the gold tin antimonide Au2SnSb in P4/mmm, #123 (-1.6% axial strain in the [110] direction) was studied in DFT-r2SCAN, where its density of states within about 0.2 eV of the Fermi level equals 0.422 states/eV per atom, its mean Fermi velocity equals 12.05 10⁵ m/s, its energy relative to the unstrained cell equals 3.290 meV/atom and its uniaxial stress, positive in tension equals -2.970 GPa.
NbHf3CN3 in Amm2, #38 (-1.5% equibiaxial strain in (001)) was studied in DFT-r2SCAN, where its density of states within about 0.2 eV of the Fermi level equals 0.279 states/eV per atom and its mean in-plane stress, positive in tension equals -10.97 GPa.
Within DFT-HSE06, GeSi7 in R-3m, #166 is found to have a density of states within about 0.2 eV of the Fermi level of 0.364 states/eV per atom.
Hf2TaS5Te in P3m1 (+1.6% biaxial strain in the (0001) plane, other dimensions held) was studied in DFT (LDA), where its density of states within about 0.2 eV of the Fermi level equals 0.397 states/eV per atom.
Hf3SSe3Te2 in Cm, #8 (-1.5% axial strain in the [010] direction) was studied in MS1, where its density of states within about 0.2 eV of the Fermi level equals 0.099 states/eV per atom.
the Ta-W compound TaW3 in Immm, #71 (-1.5% equibiaxial strain in (100)) was studied in WC, where its density of states within about 0.2 eV of the Fermi level equals 0.372 states/eV per atom and its mean Fermi velocity equals 7.956 10⁵ m/s.
Within r2SCAN+rVV10, the ruthenium palladium nickel silicide RuPd2NiSi4 in Pm, #6 is found to have a density of states within about 0.2 eV of the Fermi level of 0.215 states/eV per atom.
Within DFT-r2SCAN, the Ru-Ga compound Ru3Ga in Fm-3m, #225 is found to have a density of states within about 0.2 eV of the Fermi level of 0.907 states/eV per atom, a mean Fermi velocity of 2.583 10⁵ m/s, a spin polarisation near the Fermi level of 38.72 % and a largest spin moment on one atom of 1.698 μB.
Within DFT-r2SCAN, NbCoAl in P-62m is found to have a density of states within about 0.2 eV of the Fermi level of 0.579 states/eV per atom.
the Ir-Cu-Al compound Ir5CuAl4 in P4/mmm, #123 (-1.5% equibiaxial strain in (001)) was studied in DFT-HSE06, where its density of states within about 0.2 eV of the Fermi level equals 0.152 states/eV per atom.
the Ir-Co-Al compound Ir5CoAl4 in P4/mmm, #123 (+1% equibiaxial strain in (001)) was studied in DFT (LDA), where its density of states within about 0.2 eV of the Fermi level equals 0.558 states/eV per atom, its spin polarisation near the Fermi level equals -58.31 %, its largest spin moment on one atom equals 1.840 μB, its energy relative to the unstrained cell equals 2.440 meV/atom and its mean in-plane stress, positive in tension equals 3.246 GPa.
Within DFT-PBEsol, the V-Ga compound V5Ga4 in I4/mmm, #139 (+2.25% equibiaxial strain in (001)) is found to have a density of states within about 0.2 eV of the Fermi level of 0.548 states/eV per atom, an energy relative to the unstrained cell of 7.511 meV/atom and a mean in-plane stress, positive in tension of 3.928 GPa.
Within WC, the Nb-Mo-Al compound NbMoAl6 in P4/mmm, #123 (-1.5% axial strain in the [001] direction) is found to have a density of states within about 0.2 eV of the Fermi level of 0.512 states/eV per atom.
Within BLYP+SOC, the Pu-Rh-In compound PuRhIn in P-62m, #189 (remark: not the ground state) is found to have a density of states within about 0.2 eV of the Fermi level of 2.166 states/eV per atom, a largest spin moment on one atom of 4.631 μB and a largest orbital moment on one atom, in size of 2.582 μB.
the Ir-Cu compound IrCu5 in P4/mmm, #123 was studied in DFT-r2SCAN, where its density of states within about 0.2 eV of the Fermi level equals 0.604 states/eV per atom.
Within BEEF-vdW, the Au-Bi compound Au3Bi in I4/mmm, #139 is found to have a density of states within about 0.2 eV of the Fermi level of 0.403 states/eV per atom and a mean Fermi velocity of 7.160 10⁵ m/s.